DFT results

lanthanum manganese silicide (LaMnSi) (space group #129) was studied in r2SCAN, where its surface energy of the lowest termination of the easiest face equals 0.62 J/m² and its work function of the lowest termination of the easiest face equals 2.40 eV.
Within r²SCAN+rVV10, ullmannite-type PdSSb is found to have a surface energy of the lowest termination of the easiest face of 0.70 J/m² and a work function of the lowest termination of the easiest face of 4.97 eV.
BrLa2N (space group #194) was studied in r2SCAN, where its surface energy of the lowest termination of the easiest face equals 0.55 J/m².
Within r2SCAN, zirconium aluminum oxide (Zr10Al6O) (space group #162) is found to have a surface energy of the lowest termination of the easiest face of 1.49 J/m² and a work function of the lowest termination of the easiest face of 4.04 eV.
intermetallic BaRhIn6 (space group #123) was studied in r2SCAN, where its surface energy of the lowest termination of the easiest face equals 0.68 J/m².
Within r2SCAN, intermetallic Sc4Rh3Cu (space group #123) is found to have a surface energy of the lowest termination of the easiest face of 1.30 J/m².
Within r2SCAN, tantalum vanadium carbide (Ta2V2C3) (space group #166) is found to have a surface energy of the lowest termination of the easiest face of 1.99 J/m² and a work function of the lowest termination of the easiest face of 3.91 eV.
Within r2SCAN, Y3GaC (space group Pm-3m) is found to have a surface energy of the lowest termination of the easiest face of 1.00 J/m² and a work function of the lowest termination of the easiest face of 2.76 eV.
intermetallic SrSn3 (space group #166) was studied in r2SCAN, where its surface energy of the lowest termination of the easiest face equals 0.34 J/m² and its work function of the lowest termination of the easiest face equals 3.30 eV.
hafnium niobium carbide (HfNb2C2) (space group #166) was studied in r2SCAN, where its surface energy of the lowest termination of the easiest face equals 2.20 J/m² and its work function of the lowest termination of the easiest face equals 4.08 eV.
Within r2SCAN, Sc5SbTe4 (space group I4/m) is found to have a surface energy of the lowest termination of the easiest face of 0.35 J/m² and a work function of the lowest termination of the easiest face of 3.63 eV.
Within r²SCAN+rVV10, Zr3Bi2Te (space group Cmcm) is found to have a surface energy of the lowest termination of the easiest face of 0.74 J/m².
zirconium tin carbide MAX phase was studied in r2SCAN, where its surface energy of the lowest termination of the easiest face equals 1.31 J/m² and its work function of the lowest termination of the easiest face equals 5.15 eV.
Within r2SCAN, scandium gallium nitride (Sc3GaN) (space group #221) is found to have a surface energy of the lowest termination of the easiest face of 1.20 J/m² and a work function of the lowest termination of the easiest face of 3.26 eV.
Ca3Ni4Ga4 (space group I-43m) was studied in r2SCAN, where its surface energy of the lowest termination of the easiest face equals 0.88 J/m² and its work function of the lowest termination of the easiest face equals 2.68 eV.
intermetallic Mg2Rh3Bi (space group #164) was studied in r2SCAN, where its surface energy of the lowest termination of the easiest face equals 0.86 J/m² and its work function of the lowest termination of the easiest face equals 4.18 eV.
cadmium indium tin arsenide (CdIn2SnAs4) (space group #121) was studied in r²SCAN+rVV10, where its surface energy of the lowest termination of the easiest face equals 0.68 J/m².
Within PBEsol, yttrium scandium oxide (YScO2) (space group #166) is found to have a surface energy of the lowest termination of the easiest face of 0.87 J/m² and a work function of the lowest termination of the easiest face of 2.51 eV.
lutetium manganese germanide (LuMn2Ge2) (space group #139) was studied in r2SCAN, where its surface energy of the lowest termination of the easiest face equals 1.03 J/m².
gold germanide (AuGe4) (space group #68) was studied in r2SCAN, where its surface energy of the lowest termination of the easiest face equals 0.00 J/m² and its work function of the lowest termination of the easiest face equals 4.53 eV.
Within r2SCAN, manganese iron silicide (Mn2FeSi) (space group #216) is found to have a surface energy of the lowest termination of the easiest face of 2.07 J/m².
scandium rhodium silicide (Sc2Rh5Si) (space group #65) was studied in r2SCAN, where its surface energy of the lowest termination of the easiest face equals 1.95 J/m².
scandium rhodium silicide (ScRhSi2) (space group #62) was studied in r²SCAN+rVV10, where its surface energy of the lowest termination of the easiest face equals 1.80 J/m².
dihafnium selenide (space group #194) was studied in r2SCAN, where its surface energy of the lowest termination of the easiest face equals 1.26 J/m² and its work function of the lowest termination of the easiest face equals 4.91 eV.